compound; case; method; remark; result
otherwise H-terminated Si(001)-(2×1); "reaction SiCl3* + H* → SiCl2* + HCl(g) (elimination from an adsorbed fragment; the group's Cl leaves with the other site's H, and its Si atom bonds to that site) at neighbouring atoms of two dimers in one row (Ge-SiCl3 and Ge-H), in-plane supercell area 2.36 nm²"; transition-state theory on rev-vdW-DF2//r2SCAN+rVV10; not checked against measurements; "common logarithm of the reaction rate constant over the barrier (s⁻¹) at T = 400 °C -4.6; common logarithm of the reaction rate constant over the barrier (s⁻¹) at T = 600 °C -0.4; common logarithm of the reaction rate constant over the barrier (s⁻¹) at T = 800 °C 2.3; common logarithm of the reaction rate constant over the barrier (s⁻¹) at T = 1000 °C 4.1"
OH-terminated amorphous Ta2O5 (4.7 OH/nm²); reaction O-H* + AlMe2Cl → O-AlMeCl* + CH4 (first ligand exchange), in-plane supercell area 1.27 nm²; transition-state theory on r2SCAN+rVV10; "this method missed its lab check on barriers; one patch of a glass that a learned potential made; other bonds change too"; "log10 of the rate constant in s⁻¹ from the adsorbed state at 100 °C 5.4; log10 of the rate constant in s⁻¹ from the adsorbed state at 200 °C 6.8; log10 of the rate constant in s⁻¹ from the adsorbed state at 300 °C 7.8; log10 of the rate constant in s⁻¹ from the adsorbed state at 400 °C 8.5"
Si(001)-2×1, clean, simulated with four surface dimers per cell; reaction SiH2Cl2(g) → SiHCl2* + H* (dissociative adsorption) at the two atoms of one dimer (bare Si and bare Si), in-plane supercell area 1.18 nm²; transition-state theory on HSE06-D3(BJ)//r2SCAN+rVV10; "r2SCAN+rVV10 missed its lab check on barriers; a barrierless path may exist"; "log10 of the rate constant in s⁻¹ from the adsorbed state at 800 °C 10.9; log10 of the rate constant in s⁻¹ from the adsorbed state at 1000 °C 11.2"
W(110) with 3.5×10¹⁴ cm⁻² Cl adsorbed on the terrace; etch step *WCl4 + *Cl → WCl5(g) (the W is an adatom, and takes Cl from the terrace), 1.13 nm² slab cell; transition-state theory on rev-vdW-DF2//r2SCAN+rVV10; "not checked against measurements; the products lie above the transition state"; "log₁₀ k at 25 °C (k in s⁻¹, from the initial state) -3.7; log₁₀ k at 250 °C (k in s⁻¹, from the initial state) 3.3; log₁₀ k at 600 °C (k in s⁻¹, from the initial state) 7.0"
4H-SiC(000-1) with bilayer-height steps and H termination away from the reaction site; reaction CH3* + H* → CH4(g) (recombinative desorption) at two neighbouring atoms of a step's edge (Si-CH3 and Si-H), in-plane supercell area 2.62 nm²; transition-state theory on RPBE//r2SCAN+rVV10; "r2SCAN+rVV10 missed its lab check on barriers; a spin crossing wasn't calculated; a state with two lone dangling bonds may have a lower, spin-polarized form"; "common logarithm of the reaction rate constant over the barrier (s⁻¹) at T = 1100 °C 1.8; common logarithm of the reaction rate constant over the barrier (s⁻¹) at T = 1350 °C 3.6; common logarithm of the reaction rate constant over the barrier (s⁻¹) at T = 1600 °C 4.9"
otherwise bare GaN(10-10); reaction H* + H* → H2(g) (recombinative desorption) at two top atoms that surface each other across a trough (Ga-H and N-H), in-plane supercell area 1.32 nm²; transition-state theory on ωB97M-V//r2SCAN+rVV10; r2SCAN+rVV10 missed its lab check on barriers; "common logarithm of the reaction rate constant over the barrier (s⁻¹) at T = 700 °C 5.2; common logarithm of the reaction rate constant over the barrier (s⁻¹) at T = 900 °C 6.5; common logarithm of the reaction rate constant over the barrier (s⁻¹) at T = 1100 °C 7.5"
bare germanium (001) wafer surface, 2×1 reconstructed; "reaction AsH3(g) → AsH2* + H* (dissociative adsorption; AsH2 goes to the Ge atom and H to the Sn atom) at neighbouring atoms of two dimers in one row (bare Ge and bare Sn), in-plane supercell area 2.56 nm²"; transition-state theory on r2SCAN+rVV10; "this method missed its lab check on barriers; the adsorbed state is at another site"; "log10 of the rate constant in s⁻¹ from the adsorbed state at 300 °C 7.3; log10 of the rate constant in s⁻¹ from the adsorbed state at 400 °C 8.1; log10 of the rate constant in s⁻¹ from the adsorbed state at 500 °C 8.6"
fluorinated ZnO(10-10) in the wurtzite structure, 11.9×10¹⁴ F/cm²; ligand transfer F* + AlCl(CH3)2 → CH3* + AlFCl(CH3), which hands CH3 to a top Zn atom (originally bonded to 4 F and 1 O), 1.34 nm² slab cell; transition-state theory on rev-vdW-DF2//r2SCAN+rVV10; "r2SCAN+rVV10 missed its lab check on barriers; a higher saddle may lie on the way; a lower path may exist; the products lie above the transition state; the surface is metastable, as it has a lower form"; "log10 of the rate constant (s⁻¹) from the adsorbed state at 150 °C 0.7; log10 of the rate constant (s⁻¹) from the adsorbed state at 250 °C 3.0; log10 of the rate constant (s⁻¹) from the adsorbed state at 350 °C 4.5"